Computed values

[HSEsol] FeRh7 in I4/mmm: calculated band gap = 0.00 eV
[r2SCAN+D3(BJ)] Zr₄N₄AtI₃ in #38: density = 5.700 g/cm³, mean distance to the nearest neighbour = 2.426 Å
[evGW0@r2SCAN] La2ScAlO6 in C2/m: calculated smallest direct gap = 5.983 eV
[vdW-DF] Sn₃Si₁₃ in #160: calculated band gap = 0.19 eV